Simulation summary

F substituting for O in Si2N2O (Cmc21) (1 in 6) was studied in LDA, where its net spin moment of the cell equals 0.973 μB and its largest spin moment on one atom equals 0.208 μB. The (100) surface of YTaO4 (P21) (15.3 Å film) was studied in PBEsol, where its surface energy equals 1.22 J/m2. Within PBE, the (010) facet of W₂GeSi₃ (Amm2) (4.6 Å film) is found to have a mean distance to the nearest neighbour of 2.571 Å, a distance between the film's outermost nuclei of 3.185 Å and a shortest distance between two atoms of 2.536 Å. Within PBE, Pb₂SSe (R3̄m) is found to have a lattice constant a of 4.319 Å, a lattice constant c of 21.16 Å, a density of 7.659 g/cm³, a mean distance to the nearest neighbour of 3.035 Å and a shortest distance between two atoms of 3.016 Å. Within LDA, H₅AsP₂O₁₀ (P1̄) is found to have a volume of 9.2 Å³/atom. Within optB88-vdW, HfTe₂ (P3̄m1) is found to have a volume of 31.7 Å³/atom. Within PET-MAD-S 1.6 (machine-learned potential), the (010) surface of HfZrSi2 (P21/m) (3.8 Å film) is found to have a surface energy of 1.96 J/m2. Lanthanum-site barium (Ba_La) in YLaO₃ (P3̄m1) (1 in 6) was studied in r2SCAN, where its lattice constant a equals 3.848 Å, its lattice constant c equals 12.00 Å, its mean distance from the doped site to its 7 nearest neighbours equals 2.765 Å and its change in volume per atom equals 2.807 %.